{"formula": "D019 Mn3Ga", "xc": "r2SCAN meta-GGA", "unscreened intraband plasma energy [eV]": 2.79, "lowest plasmon energy ħω_pl [eV]": 14.82, "solar absorptivity of the opaque material [%]": 46, "VLT (10 nm film) [%]": 30, "average imaginary part of the interband relative permittivity (800–2500 nm)": 39}
{"formula": "YMgSi3", "sg": "Cmcm", "xc": "r2SCAN meta-GGA", "unscreened intraband plasma energy [eV]": 4.51, "lowest unscreened intraband plasma energy over electric-field directions [eV]": 4.04, "lowest plasmon energy ħω_pl [eV]": 15.74, "−ε_1/ε_2 at 633 nm": 0.41, "solar absorptivity of the opaque material [%]": 37, "VLT (10 nm film) [%]": 26}
{"formula": "Zr3Cu4P2", "sg": "P-62m", "xc": "r2SCAN meta-GGA", "unscreened intraband plasma energy [eV]": 2.92, "lowest unscreened intraband plasma energy over electric-field directions [eV]": 2.29, "lowest plasmon energy ħω_pl [eV]": 16.97, "solar absorptivity of the opaque material [%]": 49, "VLT (10 nm film) [%]": 21, "hyperbolic bandwidth [eV]": 0.00}
{"formula": "Zr2AuIn", "sg": "P4/mmm", "xc": "r2SCAN meta-GGA", "unscreened intraband plasma energy [eV]": 4.57, "lowest unscreened intraband plasma energy over electric-field directions [eV]": 3.59, "lowest plasmon energy ħω_pl [eV]": 13.07, "−ε_1/ε_2 at 633 nm": 0.06, "solar absorptivity of the opaque material [%]": 43, "VLT (10 nm film) [%]": 33}
{"formula": "WIr2", "sg": "Cmcm", "xc": "r2SCAN meta-GGA", "unscreened intraband plasma energy [eV]": 5.50, "lowest unscreened intraband plasma energy over electric-field directions [eV]": 5.03, "lowest plasmon energy ħω_pl [eV]": 14.31, "solar absorptivity of the opaque material [%]": 34, "VLT (10 nm film) [%]": 13, "hyperbolic bandwidth [eV]": 0.00}
{"formula": "Ba2Au7Ge", "sg": "P-4m2", "xc": "r2SCAN meta-GGA", "unscreened intraband plasma energy [eV]": 3.66, "lowest unscreened intraband plasma energy over electric-field directions [eV]": 2.08, "−ε_1/ε_2 at 633 nm": 0.21, "solar absorptivity of the opaque material [%]": 42, "VLT (10 nm film) [%]": 25, "hyperbolic bandwidth [eV]": 0.00}
{"formula": "BaLaAg2", "sg": "Pmn21", "xc": "r2SCAN meta-GGA", "unscreened intraband plasma energy [eV]": 2.50, "lowest unscreened intraband plasma energy over electric-field directions [eV]": 2.19, "lowest plasmon energy ħω_pl [eV]": 9.36, "−ε_1/ε_2 at 633 nm": 0.32, "solar absorptivity of the opaque material [%]": 42, "VLT (10 nm film) [%]": 40}
{"formula": "SrPdIn6", "sg": "P4/mmm", "xc": "r2SCAN meta-GGA", "unscreened intraband plasma energy [eV]": 5.45, "lowest unscreened intraband plasma energy over electric-field directions [eV]": 4.20, "lowest plasmon energy ħω_pl [eV]": 11.10, "−ε_1/ε_2 at 633 nm": 0.38, "solar absorptivity of the opaque material [%]": 34, "VLT (10 nm film) [%]": 19}
{"formula": "CaPtAu2", "sg": "P4/mmm", "xc": "r2SCAN meta-GGA", "unscreened intraband plasma energy [eV]": 4.93, "lowest unscreened intraband plasma energy over electric-field directions [eV]": 4.28, "lowest plasmon energy ħω_pl [eV]": 11.36, "−ε_1/ε_2 at 633 nm": 0.68, "solar absorptivity of the opaque material [%]": 35, "VLT (10 nm film) [%]": 29}
{"formula": "Sr2Ag3GaAl4", "sg": "P-4m2", "xc": "r2SCAN meta-GGA", "unscreened intraband plasma energy [eV]": 5.17, "lowest unscreened intraband plasma energy over electric-field directions [eV]": 3.99, "lowest plasmon energy ħω_pl [eV]": 12.02, "−ε_1/ε_2 at 633 nm": 0.54, "solar absorptivity of the opaque material [%]": 33, "VLT (10 nm film) [%]": 30}
{"formula": "Ba2Zn3Ga4Ge", "sg": "P-4m2", "xc": "r2SCAN meta-GGA", "unscreened intraband plasma energy [eV]": 4.19, "lowest unscreened intraband plasma energy over electric-field directions [eV]": 2.35, "lowest plasmon energy ħω_pl [eV]": 11.42, "−ε_1/ε_2 at 633 nm": 0.11, "solar absorptivity of the opaque material [%]": 38, "VLT (10 nm film) [%]": 23}
{"formula": "LaMgSi3", "sg": "Cmcm", "xc": "r2SCAN meta-GGA", "unscreened intraband plasma energy [eV]": 3.76, "lowest unscreened intraband plasma energy over electric-field directions [eV]": 3.12, "lowest plasmon energy ħω_pl [eV]": 14.50, "−ε_1/ε_2 at 633 nm": 0.26, "solar absorptivity of the opaque material [%]": 40, "VLT (10 nm film) [%]": 30}
{"formula": "Ca2In2Ga", "sg": "C2/m", "xc": "r2SCAN meta-GGA", "unscreened intraband plasma energy [eV]": 3.13, "lowest unscreened intraband plasma energy over electric-field directions [eV]": 2.05, "lowest plasmon energy ħω_pl [eV]": 11.70, "solar absorptivity of the opaque material [%]": 43, "VLT (10 nm film) [%]": 19, "hyperbolic bandwidth [eV]": 0.06}
{"formula": "Heusler Pd2MnAl", "sg": "Fm-3m", "xc": "r2SCAN meta-GGA", "unscreened intraband plasma energy [eV]": 7.38, "lowest plasmon energy ħω_pl [eV]": 15.39, "−ε_1/ε_2 at 633 nm": 0.77, "solar absorptivity of the opaque material [%]": 32, "VLT (10 nm film) [%]": 46, "average imaginary part of the interband relative permittivity (800–2500 nm)": 7.1}
{"formula": "Sr2Ir4SbAs3", "sg": "P-4m2", "xc": "r2SCAN meta-GGA", "unscreened intraband plasma energy [eV]": 3.68, "lowest unscreened intraband plasma energy over electric-field directions [eV]": 2.35, "lowest plasmon energy ħω_pl [eV]": 17.00, "−ε_1/ε_2 at 633 nm": 0.26, "solar absorptivity of the opaque material [%]": 46, "VLT (10 nm film) [%]": 36}
{"formula": "Ti2Nb8Rh", "sg": "C2/m", "xc": "r2SCAN meta-GGA", "unscreened intraband plasma energy [eV]": 4.07, "lowest unscreened intraband plasma energy over electric-field directions [eV]": 3.86, "lowest plasmon energy ħω_pl [eV]": 10.61, "−ε_1/ε_2 at 633 nm": 0.46, "solar absorptivity of the opaque material [%]": 31, "VLT (10 nm film) [%]": 20}